First-principles data

Cu3Mg2Li (P63/mmc) by r2SCAN => volumetric mass density 4.73 g/cm^3, E_compound − E_competing phases 0 meV/atom, cohesive energy 2.88 eV atom⁻¹, density of states at the Fermi level 0.28 per eV per atom
Pt3Te22 (Cm) by r²SCAN+rVV10 => volumetric mass density 7.48 g/cm^3, E_compound − E_competing phases 98 meV/atom, cohesive energy 2.96 eV atom⁻¹, density of states at the Fermi level 0.44 per eV per atom
hafnium titanate (Pbcn) by r2SCAN => volumetric mass density 7.02 g/cm^3, cohesive energy 7.27 eV atom⁻¹
KCr3Te3 (P63/m) by r2SCAN => volumetric mass density 4.99 g/cm^3, cohesive energy 3.15 eV atom⁻¹